Computed values

ωB97M-V//PBE0-D3(BJ) run on gas-phase reaction VOCl3 + HF → VOFCl2 + HCl (remark: not checked against measurements; the barrier from the reactants' complex may be much higher) finished: one-step activation enthalpy at 298 K relative to the separated reactants = 45.5 kJ/mol, single-step activation free energy from separated reactants at 298 K and 1 bar = 86 kJ/mol, single-step activation free energy from separated reactants at 500 K and 1 bar = 114 kJ/mol, single-step activation free energy from separated reactants at 700 K and 1 bar = 142 kJ/mol
ωB97M(2)//PBE0-D3(BJ) run on gas-phase reaction WOCl4 + HF → WOFCl3 + HCl (remark: not checked against measurements; the barrier from the reactants' complex may be much higher) finished: one-step activation enthalpy at 298 K relative to the separated reactants = 21.6 kJ/mol
PW6B95-D3(BJ)//ωB97X-D3(BJ) run on gas-phase protolysis ScCp3 + HI → ScCp2I + CpH (remark: the same calculation in ωB97M-V missed its lab check on activation energies) finished: Δ‡H at 298 K (singlet PES, referenced to separated reactants) = 5.8 kJ/mol
PW6B95-D3(BJ)//ωB97X-D3(BJ) run on the gas-phase reaction Al(CH3CH(CH3)O)(CH3)2 + SiH(NH2)3 → AlH(CH3)2 + Si(NH2)3(OCH(CH3)2), second reactant: a molecular model of a hydride on nitride; surface modeled: silicon nitride (remark: not checked against measurements; the saddle lies below the separated products) finished: Δ‡H at 298 K (singlet PES, referenced to separated reactants) = -17.6 kJ/mol
CCSD(T)//PBE0-D3(BJ) run on gas-phase reaction InMe2(NiPr2) → InHMe2 + iPrN=CMe2 (remark: not checked against measurements) finished: H_TS − H_reactants at 298 K, single step = 121.1 kJ/mol
ωB97M-V//ωB97X-D3(BJ) run on gas-phase reaction between MoO2Cl2 and H2 yielding the addition product Mo(OH)2Cl2 (remark: not checked against measurements) finished: Δ‡H at 298 K (singlet PES, referenced to separated reactants) = 210.5 kJ/mol
r2SCAN-D4//ωB97X-D3(BJ) run on gas-phase abstraction Ru(EtCp)(dmpd) + H → Ru(cyclo[C(CHCH3)CHCHCHCH])(dmpd) + H2, dmpd: 2,4-dimethylpentadienyl (remark: the same calculation in ωB97M-V missed its lab check on activation energies) finished: enthalpy of activation at 298 K (doublet pathway, from separated reactants) = -8.6 kJ/mol
PW6B95-D3(BJ)//ωB97X-D3(BJ) run on gas-phase silyl group transfer between TiBr4 and Si2Cl6 producing Ti(SiCl3)Br3 and SiBrCl3 (remark: not checked against measurements) finished: Δ‡H at 298 K (singlet PES, referenced to separated reactants) = 185.5 kJ/mol
ωB97M(2)//PBE0-D3(BJ) run on gas-phase reaction SiH2F2 → SiHF + HF (remark: the same calculation in ωB97M-V missed its lab check on main-group barriers) finished: transition-state enthalpy relative to reactants at 298 K, one step = 374.9 kJ/mol
ωB97M(2)//PBE0-D3(BJ) run on gas-phase reaction SnI4 + H2O → SnI3(OH) + HI (remark: not checked against measurements; the barrier from the reactants' complex may be much higher) finished: one-step activation enthalpy at 298 K relative to the separated reactants = 90.7 kJ/mol
PW6B95-D3(BJ)//ωB97X-D3(BJ) run on the gas-phase abstraction SiH3N(CH3)2 + H → SiH2N(CH3)2 + H2 (remark: the same calculation in ωB97M-V missed its lab check on activation energies) finished: enthalpy of activation at 298 K (doublet pathway, from separated reactants) = -0.7 kJ/mol
ωB97M(2)//PBE0-D3(BJ) run on gas-phase reaction B(iPr)Cl2 → BHCl2 + propene (remark: the same calculation in ωB97M-V missed its lab check) finished: H_TS − H_reactants at 298 K, single step = 174.8 kJ/mol